Compound	Method	Remark	Result
P63/mmc AuSn(0001) on I41/amd CaCrO4(100)	r2SCAN+rVV10 with HSE06 band edges	this method failed a lab check: a barrier's change between two metals on one substrate	electron barrier 0.276 eV; hole barrier 3.28 eV
Si(111) covered by Mo5Si3	r2SCAN with HSE06 band edges	-	electron barrier 0.533 eV; hole barrier 0.586 eV
NiAl(110)/tetragonal zirconia-structured HfO2(001) interface	r2SCAN+rVV10 with HSE06 band edges	-	electron barrier 1.56 eV
BP(110) [F-43m] contacted by TaAs(001) [I4_1md]	r2SCAN+rVV10 with HSE06 band edges	this method failed a lab check: a barrier's change between two metals on one substrate	electron barrier 1.21 eV; hole barrier 0.736 eV
Fm-3m Pd(111) on Cmcm Al2TiO5(010)	r2SCAN+rVV10 with HSE06 band edges	this method failed a lab check: a barrier's change between two metals on one substrate	electron barrier 1.14 eV; hole barrier 3.58 eV
SrMg2As2(10-11) [P-3m1] contacted by Al(111) [Fm-3m]	r2SCAN+rVV10 with HSE06 band edges	this method failed a lab check: a barrier's change between two metals on one substrate	electron barrier 0.841 eV; hole barrier 1.02 eV
ZrO2(111) [Fm-3m] contacted by La2BiO2(101) [I4/mmm]	r2SCAN+rVV10 with HSE06 band edges	this method failed a lab check: a barrier's change between two metals on one substrate	electron barrier 0.373 eV; hole barrier 4.62 eV
MgPSe3(0001) [R-3] contacted by Al(111) [Fm-3m]	r2SCAN+rVV10 with HSE06 band edges	this method failed a lab check: a barrier's change between two metals on one substrate	electron barrier 1.34 eV; hole barrier 1.66 eV
InAlP2(001) covered by Tb	r2SCAN with HSE06 band edges	this method failed a lab check: a barrier's change between two contacts on one III–V crystal; this method failed a lab check: a barrier's change between two nitrides or other such compounds on Si or Ge; 4f levels left out	electron barrier 0.819 eV; hole barrier 1.41 eV
Pt3Sn(111)/monolayer GeSe contact	r2SCAN+rVV10 with HSE06 band edges	the sheet didn't stay whole; this method failed a lab check: a barrier's change between two contacts, against spectra	electron barrier 1.23 eV; hole barrier 0.643 eV
BaS(100) [Fm-3m] contacted by Pd(100) [Fm-3m]	r2SCAN+rVV10 with HSE06 band edges	this method failed a lab check: a barrier's change between two metals on one substrate	electron barrier 0.779 eV; hole barrier 2.29 eV
Fm-3m Rh(110) on F-43m CdTe(110)	r2SCAN+rVV10 with HSE06 band edges	this method failed a lab check: a barrier's change between two metals on one substrate	electron barrier 0.143 eV; hole barrier 1.15 eV
BP(001) covered by NbC	r2SCAN with HSE06 band edges	this method failed a lab check: a barrier's change between two contacts on one III–V crystal; this method failed a lab check: a barrier's change between two nitrides or other such compounds on Si or Ge	electron barrier 1.44 eV; hole barrier 0.507 eV
GeS(100) [Pnma] contacted by Zn(0001) [P6_3/mmc]	r2SCAN+rVV10 with HSE06 band edges	this method failed a lab check: a barrier's change between two metals on one substrate	electron barrier 0.574 eV; hole barrier 1.11 eV
monolayer Sb2Te3 on Sn(101)	r2SCAN+rVV10 with HSE06 band edges	this method failed a lab check: a barrier's change between two contacts, against spectra	electron barrier -0.0933 eV; hole barrier 0.827 eV
Si2N2O(010) [Cmc2_1] contacted by SrNb4O6(001) [P4/mmm]	r2SCAN+rVV10 with HSE06 band edges	this method failed a lab check: a barrier's change between two metals on one substrate	electron barrier 2.54 eV; hole barrier 4.11 eV